[PBEsol] titanium(III) nitride in P63/mmc, No. 194, neutral N monovacancy, N-rich case, periodic cell with 48 atoms: defect formation energy = 2.69 eV
[MACE-MPA-0 (machine-learned potential)] niobium(IV) oxide in P63/mmc, No. 194, free-standing 2D crystal, 1 ML (remark: doubtful: it includes the strain energy of another functional's geometry): energy of formation = -2.34 eV per atom
[PBEsol+U] CuAlO2 in Pna21, (100) surface, 10.4 Å film (remark: doubtful: it includes the strain energy of another functional's geometry): surface energy = 1.63 J/m²
[PBE] Sn2Pb6Se5TeS2 in Pm, No. 6 (remark: doubtful: it includes the strain energy of another functional's geometry): energy of mixing from Sn2Pb6Se5Te3 and Sn2Pb6Se5S3 in the Pm structure = 10.91 meV/atom
[PBEsol] TaNbO5 in Cm, (010) surface, 5.8 Å film: ionization potential = 6.07 eV
[HSEsol] Th2SeS5 in Pm, sheet, 2 layers: calculated smallest direct gap = 2.774 eV
[PET-OMAD-S (machine-learned potential)] (11-20)-oriented ordered AlP0.75Sb0.25 surface in R3m, No. 160, 6.0 Å thin film: surface energy = 0.85 J/m²
[PBEsol] (010)-oriented ordered Ta0.5Nb0.5C surface in R-3m, No. 166, 6.3 Å thin film: surface energy = 3.54 J/m²